First-principles data

When LaNi4Zn2 (space group I4/mmm, No. 139) is calculated with r2SCAN, the perceptual lightness L* is 82, the CIE a* is -1, the b* value is 3 and the chroma in the CIE L*a*b* colour space is 4.

When ZrPdZn (space group Cmcm, No. 63) is calculated with r2SCAN, the perceptual lightness L* is 76, the CIE a* is 6, the b* value is 0.00 and the chroma in the CIE L*a*b* colour space is 6.

When Ta2WMo3 (space group Cmmm) is calculated with r2SCAN, the perceptual lightness L* is 77, the CIE a* is 3, the b* value is 0.00 and the chroma in the CIE L*a*b* colour space is 3.

When Ag12AlSn3 (space group P4/mmm, No. 123) is calculated with r2SCAN, the perceptual lightness L* is 88, the CIE a* is 7, the b* value is 12 and the chroma in the CIE L*a*b* colour space is 14.

When SrMg9Al2 (space group I4_1/amd, No. 141) is calculated with r2SCAN, the perceptual lightness L* is 91, the CIE a* is -1, the b* value is -2 and the chroma in the CIE L*a*b* colour space is 2.

We ran r2SCAN on Sc5Au6Al (space group Immm, No. 71) and found that its perceptual lightness L* is 71, its CIE a* is 3, its b* value is 5 and its chroma in the CIE L*a*b* colour space is 6.

When Sr2AgAl7 (space group P-4m2, No. 115) is calculated with r2SCAN, the perceptual lightness L* is 81, the CIE a* is 0.00, the b* value is -2 and the chroma in the CIE L*a*b* colour space is 2.

We ran r2SCAN on Zr2Pd9Zn (space group P4/mmm, No. 123) and found that its perceptual lightness L* is 83, its CIE a* is -3, its b* value is 1 and its chroma in the CIE L*a*b* colour space is 3.